DFT results

Q: What does r2SCAN give for SrPtIn5 [P4/mmm, no. 123]?
A: The 5d orbital population per Pt atom (occupied states) is 9.0, the occupied Pt 5d band centre relative to E_F is -3.65 eV, the 5s orbital population per In atom (occupied states) is 1.2, the occupied In 5s band centre relative to E_F is -5.41 eV, the 5p orbital population per In atom (occupied states) is 2.0 and the occupied In 5p band centre relative to E_F is -3.06 eV.

Task: estimate the r2SCAN result for Bi2ZnB2O7 [Pba2, no. 32].
Answer: mean Bader atomic volume of bismuth 18.8 Å^3, mean Bader atomic volume of zinc 10.4 Å^3, mean Bader atomic volume of boron 1.4 Å^3 and mean Bader atomic volume of oxygen 13.6 Å^3

Q: What does r2SCAN+rVV10 give for C6H8N2O4 [P21/c, no. 14]?
A: The energy above the ground-state hull is 242 meV per atom, the cohesive energy is 4.74 eV per atom and the density is 1.54 g/cm3.

Q: What does r2SCAN give for Ca2NiIr3Sb4 [P-4m2]?
A: The ε″ (interband, 0.5 eV) is 60, the ε″ (interband, 0.75 eV) is 49, the ε″ (interband, 1 eV) is 29, the ε″ (interband, 1.25 eV) is 26, the ε″ (interband, 1.5 eV) is 17 and the ε″ (interband, 2 eV) is 9.9.